First-principles data

Compound, Symmetry, Method, Remark, Bulk modulus [GPa]
Sc2C3N6, C2/m, GGA-PBEsol, -, 125
tetragonal SnAg2Au, I-4m2, GGA-PBEsol, -, 108
Y2NiZn, Fm-3m, HSEsol, -, 79
orthorhombic IrBaAs2, Cmcm, PET-OMAD-S (machine-learned potential), -, 88
triclinic Sc4Y2As3Te3, P-1, MACE-MPA-0 (machine-learned potential), -, 68
Ca3Bi3As2PSe3, Cm, GGA-PBEsol, -, 57
TaTi2Nb12, I4/m, GGA-PBEsol, -, 174
tetragonal Mo3NbTa2, P4/mmm, PET-OMat-S (machine-learned potential), -, 218
orthorhombic CuPd2Ca2, Fdd2, GGA-PBEsol, -, 66
monoclinic Ag2Se2S, C2/m, PET-OMat-S (machine-learned potential), -, 41
tetragonal AlCoFe4, P4/mmm, EAM (force field), doubtful: it relaxed to a cell whose proportions differ from the given one's by over 8%, 155
rhombohedral SiSbSe3, R-3, PET-OMat-S+D3(BJ) (machine-learned potential), -, 31
monoclinic Ga3Ag2Y2, C2/m, PET-MAD-S 1.6 (machine-learned potential), -, 79
cubic ordered Ta0.75Nb0.25Ru3, Im-3m, PET-MAD-S 1.6 (machine-learned potential), -, 241
tetragonal AuPdPt4, P4/mmm, GGA-PBEsol, -, 253
monoclinic Au2CuBa4, C2/m, HSE, -, 18